formula; theory; remark; 300 K min. thermal conductivity (Cahill-Pohl) [W m⁻¹ K⁻¹]; Cahill-Pohl minimum thermal conductivity at high temperature [W m⁻¹ K⁻¹]; longitudinal acoustic velocity [km/s]; transverse sound velocity [km/s]
melt-quenched amorphous Zn–Hf–Zr–In–O (23.4 at.% Zn, 10 at.% Hf, 4.6 at.% Zr, 3.8 at.% In and 58.2 at.% O); r²SCAN+rVV10; a learned potential made the glass; 0.89; 0.99; 4.83; 2.41
amorphous C62N16Si14H8 at 2.370 g/cm³; r²SCAN+rVV10; a learned potential made the glass; 1.7; 2.7; 10.1; 5.83
amorphous P15Si5Te50S30; r²SCAN+rVV10; "a learned potential made the glass; the alloy has partly unmixed; its conductivities tend to be high"; 0.26; 0.27; 2.29; 1.25
amorphous Ge30Se42Te28; r²SCAN+rVV10; "a learned potential made the glass; its conductivities tend to be high"; 0.25; 0.25; 2.19; 1.20
melt-quenched amorphous La–Nb–Zr–Bi–O (11 at.% La, 9.6 at.% Nb, 9.6 at.% Zr, 4.1 at.% Bi and 65.8 at.% O); r²SCAN+rVV10; a learned potential made the glass; 0.80; 0.87; 4.56; 2.38
melt-quenched amorphous Si–Al–Y–O–N (19.7 at.% Si, 13.3 at.% Al, 4.9 at.% Y, 52.8 at.% O and 9.3 at.% N); r²SCAN+rVV10; a learned potential made the glass; 1.2; 1.5; 6.69; 3.76
melt-quenched amorphous Zr–Y–O (27.9 at.% Zr, 6.5 at.% Y and 65.6 at.% O); r²SCAN+rVV10; a learned potential made the glass; 1.0; 1.2; 5.87; 3.03
melt-quenched amorphous La–Al–O (20.8 at.% La, 19.2 at.% Al and 60 at.% O); r²SCAN+rVV10; a learned potential made the glass; 0.88; 0.98; 5.10; 2.65
melt-quenched amorphous Sn–Zn–Mg–Ga–O (13 at.% Sn, 12.6 at.% Zn, 10.1 at.% Mg, 6.3 at.% Ga and 58.1 at.% O); r²SCAN+rVV10; a learned potential made the glass; 1.0; 1.2; 5.47; 2.82
melt-quenched amorphous Zn–Sn–Al–O (30.3 at.% Zn, 10.5 at.% Sn, 3.1 at.% Al and 56 at.% O); r²SCAN+rVV10; a learned potential made the glass; 0.98; 1.1; 5.23; 2.64
melt-quenched amorphous SiC:H (43 at.% Si, 36 at.% C and 21 at.% H, 2.448 g/cc); r²SCAN+rVV10; a learned potential made the glass; 1.6; 2.3; 9.06; 5.65
amorphous Zr47Hf29Y19Ti5 oxide; r²SCAN+rVV10; a learned potential made the glass; 1.0; 1.2; 5.59; 2.84
melt-quenched amorphous BC:H (28 at.% B, 65 at.% C and 7 at.% H, 3.063 g/cc); r²SCAN+rVV10; "a learned potential made the glass; the glass is under strong stress"; 1.9; 5.8; 15.3; 9.24
amorphous Zr55Si36Ta9 oxide; r²SCAN+rVV10; a learned potential made the glass; 0.97; 1.1; 5.30; 2.85
melt-quenched amorphous Si–Al–Ca–O (19.3 at.% Si, 10.2 at.% Al, 8.3 at.% Ca and 62.2 at.% O); r²SCAN+rVV10; a learned potential made the glass; 1.1; 1.3; 6.24; 3.47
melt-quenched amorphous Hf–Sc–Al–O–N (22.7 at.% Hf, 10.3 at.% Sc, 8.3 at.% Al, 29.3 at.% O and 29.3 at.% N); r²SCAN+rVV10; a learned potential made the glass; 0.98; 1.1; 5.36; 2.78
melt-quenched amorphous Hf–Y–Zr–O–N (18.8 at.% Hf, 12.4 at.% Y, 6.4 at.% Zr, 48.6 at.% O and 13.7 at.% N); r²SCAN+rVV10; a learned potential made the glass; 0.93; 1.0; 5.19; 2.67
melt-quenched amorphous GeSbSe (atomic ratio Ge:Sb:Se = 10:23:67); r²SCAN+rVV10; "a learned potential made the glass; its conductivities tend to be high"; 0.26; 0.26; 2.23; 1.20
melt-quenched amorphous AgInSe (atomic ratio Ag:In:Se = 22:7:71); r²SCAN+rVV10; "a learned potential made the glass; its conductivities tend to be high"; 0.33; 0.34; 2.68; 1.32
melt-quenched amorphous Si–La–Al–O (21.4 at.% Si, 8.6 at.% La, 5.7 at.% Al and 64.3 at.% O); r²SCAN+rVV10; a learned potential made the glass; 0.93; 1.0; 5.21; 2.89
melt-quenched amorphous Al–Si–O–N (22.8 at.% Al, 15.2 at.% Si, 57.1 at.% O and 5 at.% N); r²SCAN+rVV10; a learned potential made the glass; 1.3; 1.7; 7.24; 4.13
amorphous Zn75Sn16Ge9 oxide; r²SCAN+rVV10; a learned potential made the glass; 0.96; 1.1; 5.18; 2.58
amorphous Ge10Se76S14; r²SCAN+rVV10; "a learned potential made the glass; its conductivities tend to be high"; 0.24; 0.24; 2.05; 1.10
melt-quenched amorphous GeAsTe (atomic ratio Ge:As:Te = 15:22:63); r²SCAN+rVV10; "a learned potential made the glass; its conductivities tend to be high"; 0.25; 0.25; 2.25; 1.22
melt-quenched amorphous GeSbTeSe (atomic ratio Ge:Sb:Te:Se = 17:27:50:6); r²SCAN+rVV10; "a learned potential made the glass; its conductivities tend to be high"; 0.25; 0.25; 2.25; 1.20
melt-quenched amorphous Hf–La–Al–O–N (27.7 at.% Hf, 9.1 at.% La, 2.8 at.% Al, 34.4 at.% O and 26 at.% N); r²SCAN+rVV10; a learned potential made the glass; 0.83; 0.91; 4.65; 2.42
melt-quenched amorphous GeTe (atomic ratio Ge:Te = 19:81); r²SCAN+rVV10; "a learned potential made the glass; its conductivities tend to be high"; 0.23; 0.23; 2.16; 1.13
melt-quenched amorphous Si–Al–O–N (19.8 at.% Si, 18.3 at.% Al, 52.1 at.% O and 9.9 at.% N); r²SCAN+rVV10; a learned potential made the glass; 1.3; 1.7; 7.32; 4.18
melt-quenched amorphous Zn–Al–O (37.5 at.% Zn, 10 at.% Al and 52.5 at.% O); r²SCAN+rVV10; a learned potential made the glass; 1.0; 1.2; 5.50; 2.72
melt-quenched amorphous Ta–Ti–O (18.5 at.% Ta, 11.8 at.% Ti and 69.7 at.% O); r²SCAN+rVV10; a learned potential made the glass; 0.88; 0.96; 4.61; 2.47
melt-quenched amorphous Hf–Ba–O–N (34.4 at.% Hf, 4.7 at.% Ba, 36 at.% O and 25 at.% N); r²SCAN+rVV10; a learned potential made the glass; 0.80; 0.87; 4.41; 2.32
melt-quenched amorphous Hf–Al–O–N (28.2 at.% Hf, 12.1 at.% Al, 29.8 at.% O and 29.8 at.% N); r²SCAN+rVV10; a learned potential made the glass; 1.0; 1.1; 5.24; 2.80